First-principles data

| crystal | case | functional | remark | net Mo growth per cycle (100 °C) [atoms/nm²] | net Mo growth per cycle (200 °C) [atoms/nm²] | net Mo growth per cycle (300 °C) [atoms/nm²] | net Mo growth per cycle (400 °C) [atoms/nm²] |
|---|---|---|---|---|---|---|---|
| Mo-on-Mo(110) thermal ALD with a Mo(C5H5)(allyl)(CO)2 dose ahead of each (CH3)3CNH2 dose | doses: 10 Pa for 2 s then 100 Pa for 10 s, with 5 s purges | a mean-field microkinetic model on rev-vdW-DF2 (worse than guessing on published processes) | this model missed its lab check; the precursor already loosens a ligand as it lands; the model has no sink for the precursor's carbon, so any that stays limits growth; no growth of Mo, with solid C favoured; that may be false, as this functional puts deposition too far uphill | 0.00 | 0.00 | 0.00 | 0.00 |